F14 Mn3 Rb5 (I4/mmm)
functional: r2SCAN+U
remark: the magnetic order is undecided
net magnetic moment: 0.18 μB/atom

Lu1 Rb1 S2 (R-3m)
functional: PBE
net magnetic moment: 0.00 μB/atom

La1 Se2 (P21/c)
functional: r2SCAN+rVV10
net magnetic moment: 0.00 μB/atom

YbTa4Ge4 (P-1)
functional: r2SCAN
net magnetic moment: 0.00 μB/atom

Mn2 O5 Sb2 (C2)
functional: r2SCAN+U
net magnetic moment: 0.00 μB/atom

Ni1 Pt1 Te1 (Pnma)
functional: r2SCAN
net magnetic moment: 0.00 μB/atom

Ca1 Fe1 O3 (Im-3)
functional: PBEsol
net magnetic moment: 0.64 μB/atom

Be1 Co2 O4 (Fd-3m)
functional: r2SCAN
net magnetic moment: 0.00 μB/atom

Li6 S9 Sb4 (C2/m)
functional: r2SCAN
net magnetic moment: 0.00 μB/atom

Na3 O4 V1 (Pmn21)
functional: r2SCAN
net magnetic moment: 0.00 μB/atom

Br6 Cs2 Mg1 Pd1 (Fm-3m)
functional: r2SCAN
net magnetic moment: 0.00 μB/atom

MnPtBe2 (P4/mmm)
functional: r2SCAN
net magnetic moment: 0.00 μB/atom